DFT results

Compound & Space group & Case & Method & Surface energy γ [J/m^2] \\
\hline
Zr2Ni7 & C2/m & (13-1) surface, no spin & r²SCAN & 2.45 \\
(110)-oriented A15 OsNb$_3$ surface & - & - & GGA-PBEsol & 3.02 \\